Simulation summary

compound & symmetry & case & method & remark & result \\
\hline
BaZn2Bi2 & P-3m1 & (10-11) surface, 3.6 Å film & r2SCAN+SOC & doubtful: it includes the strain energy of another functional's geometry & surface energy γ 0.33 J m⁻² \\
Co2Pd3Ni & P3m1 & - & PBEsol & - & transverse sound velocity v_t of the polycrystalline aggregate 2.624 km s⁻¹; elastic-constant Debye temperature T_D 376.2 K \\